According to r2SCAN+SOC, electrons as charge carriers in tetragonal Cd(BH4)2 [#102] has a largest ratio of power factor to scattering time at 300 K with a thermopower of at least 100 μV/K in magnitude of 2.7 ×10¹⁰ W/(m K² s) and a largest ratio of power factor to scattering time at 600 K with a thermopower of at least 100 μV/K in magnitude of 11 ×10¹⁰ W/(m K² s).
At the HSE06+SOC level, Ag3PTe4 [Pmn21] shows a Sc (undoped, 300 K) of -547 μV K⁻¹, a Sc (undoped, 600 K) of -196 μV K⁻¹ and a Sc (undoped, 900 K) of -97 μV K⁻¹.
According to HSE06+SOC, hole transport in cubic Pt2Sc2O7 [#227] has a highest power factor normalised by the relaxation time at 300 K of 20 ×10¹⁰ W/(m K² s), a highest power factor normalised by the relaxation time at 600 K of 25 ×10¹⁰ W/(m K² s) and a highest power factor normalised by the relaxation time at 900 K of 26 ×10¹⁰ W/(m K² s).
According to r2SCAN meta-GGA, orthorhombic SrCu2SiSe4 [#23] (remark: has imaginary modes) has a high-frequency dielectric constant of 6.88, a refraction index of 2.62, a linear birefringence of 0.205, a sub-bandgap reflectance of 0.201, an electronic polarisability of 29.8 Å³ per formula unit and a wavenumber of the highest-lying longitudinal polar phonon of 424 cm^-1.
At the r2SCAN meta-GGA level, trigonal La6MgGe2S14 [#143] shows a formation energy from the elements of -2.0 eV per atom.
At the r2SCAN meta-GGA level, monoclinic YOF [#14] shows a maximum phonon frequency of 636 cm^-1, a maximum longitudinal phonon frequency at the Gamma point of 636 cm^-1, an average phonon wavenumber of 299 cm^-1, a ΘD from the first moment of the phonon DOS of 573 K, a largest phonon band gap of 0 cm^-1 and a zero-point vibrational energy of 55.6 meV atom⁻¹.
According to HSE06+SOC, electrons as charge carriers in orthorhombic SrNb2O4 [#57] has a S (900 K, doping 1e+18 cm⁻³) of -728 μV K⁻¹, a S (900 K, doping 1e+19 cm⁻³) of -530 μV K⁻¹, a S (900 K, doping 1e+20 cm⁻³) of -331 μV K⁻¹ and a S (900 K, doping 1e+21 cm⁻³) of -136 μV K⁻¹.
At the r2SCAN+rVV10 level, RbErZnTe3 [Cmcm] (remark: without LO-TO splitting) shows a highest optical phonon frequency at Γ of 190 cm^-1.